r2SCAN+rVV10 predicts that the etch step *InCl2 + Cl2(g) → *InCl2-Cl + Cl (on 1 As) (Cl2 splitting its Cl-Cl bond; once the site has reacted with 2 Cl2) on clean InAs(110) surface (1.57 nm² supercell) (remark: the saddle covers only a later part of the step; the saddle may be that of another motion) has a Bader atomic charge of the reacting indium atom in the transition-state structure of 0.92 e and a Bader atomic charge of the reacting arsenic atom in the transition-state structure of -0.49 e.

r2SCAN+rVV10 predicts that the reaction SiH3* + H* → SiH4(g) (recombinative desorption) at an adatom and the nearest rest atom (N-SiH3 and In-H) on otherwise H-terminated InN(0001)-(2×2) with N adatoms (1.30 nm² supercell) (remark: the reference surface relaxed to a lower form) has a qB(reacting In, TS) of 1.46 e, a qB(reacting N, TS) of -1.31 e, a qB(reacting H, TS) of -0.72 e and a qB(reacting Si, TS) of 2.76 e.